{"compound": "K4Na2AsBi", "space_group": "P-6m2, hexagonal", "system": "substitutional selenium on the arsenic site, 1 out of 4", "method": "GGA-PBEsol", "remark": "doubtful", "net spin moment of the cell [μB]": 0.246, "largest spin moment on one atom [μB]": 0.005}
{"compound": "thallium indium bromide (TlInBr3)", "space_group": "R3, rhombohedral", "system": "substitutional lead on the indium site (site 2 of 2), 1 out of 6", "method": "AM05", "remark": "doubtful: the moment doesn't fit the electron count, so bands are partly filled on this k-mesh", "net spin moment of the cell [μB]": 0.556, "largest spin moment on one atom [μB]": 0.136}
{"compound": "MnI2O6", "space_group": "P21, monoclinic", "system": "substitutional nitrogen on the oxygen site (site 6 of 6), x_N = 8.33%", "method": "r²SCAN", "remark": "not the ground state", "net spin moment of the cell [μB]": 9, "largest spin moment on one atom [μB]": 4.456}
{"compound": "beta-magnesium silicide", "system": "substitutional niobium on the magnesium site, x_Nb = 2.5%", "method": "r²SCAN", "remark": "doubtful: the moment doesn't fit the electron count, so bands are partly filled on this k-mesh", "net spin moment of the cell [μB]": 2, "largest spin moment on one atom [μB]": 1.049}